First-principles data

Tl4Se2S in Cmcm, orthorhombic by r2SCAN+rVV10 => real part of the dielectric constant at a wavelength of 633 nm 8.6, imaginary permittivity ε″ at 633 nm 7.7
CoFeTi4 in P4/mmm, tetragonal by DFT-r2SCAN => real part of the dielectric constant at a wavelength of 633 nm 2.7, imaginary permittivity ε″ at 633 nm 26